Calculated properties

Formula	Symmetry	Case	Theory	Remark	Result	lab value
Cu2GeTe3	Cc, monoclinic	-	r²SCAN+rVV10	-	bulk modulus 58 GPa	-
AlSbO4	I41md	-	r2SCAN	-	density 5.76 g/cm³; energy above competing phases -108 meV/atom; cohesive energy 5.20 eV/atom	-
CdZr3C2Te	P3m1, trigonal	-	r2SCAN	-	density 6.98 g/cm³; cohesive energy 5.88 eV/atom; states at Fermi level 0.337 per eV per atom	-
Al3FeZr2	P6_3/mmc, hexagonal	-	r2SCAN	-	mean energy of a set of vacancies 2.27 eV	-
SiAs2O5	Cmc2_1, orthorhombic	-	r²SCAN+rVV10	-	hole self-trapping energy 0.22 eV; depth of the self-trapped hole's level 1.10 eV	-
Zn2As2O7	Fdd2, orthorhombic	-	r2SCAN	-	bulk modulus 98 GPa	-
Be3HgTe4	P6_3mc, hexagonal	(10-10) slab	r²SCAN+rVV10	-	surface energy 0.39 J/m2	-
Al2GaAs3	Cmc2_1, orthorhombic	-	r²SCAN+rVV10	-	energy of formation -0.54 eV/atom	-
TaNa3O4	C2/m, monoclinic	-	r2SCAN	-	volume 12.1 Å³/atom	-
RhPtGa	Pnma	-	r2SCAN	-	bulk modulus 224 GPa	-
SbAsO5	C2, monoclinic	-	HSE06	-	calculated least direct gap 2.46 eV; calculated band gap with spin-orbit coupling 2.41 eV	-
Ga4Sc2O9	P6_3cm, hexagonal	-	r2SCAN	-	energy of formation -2.62 eV/atom	-
H-LaBO3	P21/m	-	r²SCAN+rVV10	-	density 5.18 g/cm³; energy above competing phases 20 meV/atom; cohesive energy 7.16 eV/atom	density = 5.12 g/cm³ (high-temperature monoclinic, X-ray density)
Pt8Ce	P-31m, trigonal	-	r2SCAN	-	net moment 0.00 μB/atom	-
Al3Na4Ge20	Pm-3n, cubic	-	r²SCAN+rVV10	-	volume 22.5 Å³/atom	-
PbPd6Mn3	P4/mmm, tetragonal	(001) slab	r2SCAN	on the Pd side of (001), next to Pd	barrier to splitting adsorbed H2S in r2SCAN 0.12 eV; transition-state energy for splitting H2S in r2SCAN -0.4 eV	-
Rh6Na11RbF36	P3, trigonal	-	HSE06	-	calculated band gap 2.34 eV	-
LiAlF4	P21/c	(010) surface	r2SCAN	-	surface energy 0.70 J/m2	-
La4Pd6O19	I23	-	r2SCAN	-	density 6.86 g/cm³; energy above competing phases -28 meV/atom; cohesive energy 4.91 eV/atom; states at Fermi level 0.40 per eV per atom	-
ReW2Ca2TlO12	C2/c, monoclinic	-	r2SCAN	-	energy of formation -2.45 eV/atom	-
Ga2In12MnMgLiAs16	Fmm2, orthorhombic	(111) slab	RPBE	relaxed again to a volume 8% larger than its try's	adsorption energy of H by RPBE -0.75 eV; adsorption energy of OH by RPBE -0.33 eV; adsorption energy of H less that of OH by RPBE -0.42 eV	-
AlCu3Te3	Pnma, orthorhombic	(011) slab	r2SCAN	-	surface energy 0.29 J/m2	-
CuPaSi	P6_3/mmc, hexagonal	(20-23) slab	r2SCAN	-	surface energy 1.86 J/m2	-
Ni3Co3Ti2	Pmmm, orthorhombic	-	r2SCAN	-	density 8.13 g/cm³; energy above competing phases 22 meV/atom; cohesive energy 5.00 eV/atom; states at Fermi level 0.32 per eV per atom	-
NiMgGe2O6	C2/c, monoclinic	-	r2SCAN	-	shear modulus 71 GPa; Young's modulus 182 GPa	-
Al4Pd2Ni13Ta	P4/mmm, tetragonal	-	r2SCAN	the magnetic order is undecided	largest atomic moment 0.47 μB; magnetisation 0.13 T; size of the spin polarisation at Fermi level 71 %; lead of parallel spins over the best other order 0.0 meV per magnetic atom	-
Y4As3Se	Pm-3m, cubic	-	r2SCAN	-	calculated band gap 0.00 eV	-
PtFeP6	Pn-3, cubic	-	HSE06	-	calculated least direct gap 0.50 eV	-
Sc3Ti3N5	P21/c	(102) surface	r2SCAN	-	work function 2.85 eV	-
NbInK2O5	Ima2, orthorhombic	-	r2SCAN	-	bulk modulus 51 GPa	-
AlZn2CuTe4	I-42m, tetragonal	-	r2SCAN	-	volume 28.0 Å³/atom	-
Al13Cu2Ni12Ge2	P-3m1, trigonal	(0001) slab	r2SCAN	-	adsorption energy of Cl by r2SCAN -0.34 eV	-